Simulation summary

ωB97M-V//ωB97X-D3(BJ) predicts that the fragmentation of gaseous MoCl2Br⁺ to MoCl2⁺ and a neutral Br atom (remark: not checked against measurements) has a D(0 K) of 2.92 eV.

r2SCAN predicts that an O atom (bonded to 1 In and 4 Zn; to 1 In and 3 Zn without the defect; 3.88 Å from the defect) at interstitial H (charge -1; as a hydroxyl; nearest metals Zn at 2.2 Å, Zn at 2.3 Å, In at 2.5 Å, Zn at 2.7 Å and Zn at 2.9 Å) in amorphous In-Ga-Zn oxide (In:Ga:Zn = 1:1:4) (remark: not checked against measurements; a learned potential made the glass; metals trap two of the electrons, and in HSE06 such forms are almost never as stable as charge +1; includes a lasting rearrangement of the glass; without the cell's charged background, about 0.2 eV higher per unit of positive charge; with the core hole its sign may differ) has an initial-state O 1s core-level binding energy shift relative to the O average in the defect-free film of 0.35 eV and an O 1s BE shift (initial state only, same atom, defective minus pristine) of -0.20 eV.

r²SCAN-D4//ωB97X-D3(BJ) gives the gas-phase ion-pair formation e⁻ + Ta(NtBu)Br2 → Ta(NtBu)Br⁺ + Br⁻ + e⁻ (remark: not checked against measurements) a 0 K thermochemical threshold energy of 8.20 eV.

r²SCAN+rVV10//rev-vdW-DF2 gives H2 on Ru(0001) with 3.9 preadsorbed C2H5 per nm² (1.02 nm² surface supercell) (remark: the same calculation in rev-vdW-DF2 missed its lab check on clean surfaces; an adsorbed state may be short-lived; it may split as it lands) an adsorption energy difference from the bare surface (positive if weaker) of 0.06 eV.

ωB97M-V//ωB97X-D3(BJ) gives the gas-phase dissociation SiF(NMe2)2⁺ → SiF(NMe2) + NMe2⁺ (remark: not checked against measurements; a ground state's spin is unsure; the ion is taken intact, though it has a lower isomer) a D(0 K) of 4.81 eV.

r²SCAN+rVV10 predicts that the etch step HF(g) → F (on 1 Al) + H (on 1 O) (HF splitting its H-F bond, starting over Al and O) on clean α-Al2O3(1-102) surface (1.22 nm² supercell) (remark: charges from the smooth valence density) has a Bader charge summed over all atoms from the incoming gas in the adsorbed-product configuration of -0.17 e.

r2SCAN gives lithium rhodium silicide (LiRh2Si2) in P4/mbm, tetragonal (DFT-r2SCAN optimised crystal structure) a Fermi velocity averaged over the Fermi surface of 7.08 ×10⁵ m/s.

HSE06 gives polar orthorhombic (Pca21) HfO2 with La on 6.25% of the cation sites and Ta on 6.25% of the cation sites (stress-free, one quasi-random Hf28La2Ta2O64 cell) a mean static dielectric constant at fixed strain of 22.8, a static k value along the long a-axis at fixed strain of 19.8, an ε22(0), electronic plus ionic, at fixed strain of 25.1 and a low-frequency dielectric constant along [001], the polar axis, at constant strain of 23.5.

a collision-limit estimate on ωB97M(2)//PBE0-D3(BJ) gives the gas-phase reaction GaMe(OH)2 → GaMe(OH) + OH (remark: not checked against measurements) a log10 of the upper limit to the high-pressure-limit rate constant (s⁻¹) at 200 °C of -30.5, a log10 of the upper limit to the high-pressure-limit rate constant (s⁻¹) at 300 °C of -22.0 and a log10 of the upper limit to the high-pressure-limit rate constant (s⁻¹) at 400 °C of -16.1.

r2SCAN predicts that a Si dangling bond (backed by three O) with B in place of the Si near the interface of SiO2 on Si(110) (4.3 Å into the a-SiO2 from interface 2) (remark: one site in one model; shallow levels aren't counted) has a thermodynamically stable charge state across the entire band gap of Si of 0.00 e.

rev-vdW-DF2//r²SCAN+rVV10 gives the reaction [C8H10N]* + Ru(EtCp)2 → EtCp* + [C8H10N]Ru(EtCp)* (Ru(EtCp)2 = bis(ethylcyclopentadienyl)ruthenium) at a full inhibitor layer of N,N-dimethylaniline (bound by PhNMe2 → C8H10N* + ½ H2; 2.2 per nm²), less one molecule per cell, on bare TiN(100) surface (1.78 nm² surface unit cell) (remark: not checked against measurements; from a constrained structure, not a true saddle; its electronic state is in doubt) an ETS − E(separated reactants) of 4.40 eV and a barrier height measured from the adsorbed state of 5.60 eV.

RPBE//rev-vdW-DF2 gives MoO2Cl2 adsorbed on Mo/Si-terminated tetragonal MoSi2(110) (remark: the same calculation in rev-vdW-DF2 missed its lab check on binding energies) a free energy of adsorption with harmonic vibrational contributions at 200 °C and 10 Pa of -0.47 eV, a free energy of adsorption with harmonic vibrational contributions at 300 °C and 10 Pa of -0.17 eV and a free energy of adsorption with harmonic vibrational contributions at 400 °C and 10 Pa of 0.12 eV.

a collision-limit estimate on r²SCAN-D4//PBE0-D3(BJ) predicts that the gas-phase reaction Bi(hmds)3 → Bi(hmds)2 + hmds (hmds: bis(trimethylsilyl)amido) (remark: not checked against measurements) has a log10 of the upper limit to the high-pressure-limit rate constant (s⁻¹) at 200 °C of 1.4, a log10 of the upper limit to the high-pressure-limit rate constant (s⁻¹) at 300 °C of 5.3 and a log10 of the upper limit to the high-pressure-limit rate constant (s⁻¹) at 400 °C of 8.1.

r2SCAN predicts that nitrogen incorporated in place of oxygen in an amorphous In-Zn-O network (In-to-Zn ratio of 1 to 3) (O site with Zn nearest neighbors at 1.96, 1.96, 2.00 and 2.05 Å before doping, EC − EF = 0, energies referred to ½N2 and ½O2) (remark: a learned potential made the glass; not checked against measurements, and a related check on crystals missed; one site in one model) has a formation energy in charge state -1 of 4.05 eV.

ωB97M-V//ωB97X-D3(BJ) gives gaseous AlH2(OH2) (name: aquadihydridoaluminium) an E(cation, optimized) − E(cation, neutral geometry) of -1.18 eV.

r²SCAN+rVV10 predicts that Si(NMe2)4 adsorbed on α-cristobalite SiO2(101) with 4.9 single silanols per nm² (molecular adsorption, coverage 0.61 nm⁻²) has a net Bader charge of the adsorbate of 0.11 e and a vacuum-level change caused by the adsorbate of -0.58 eV.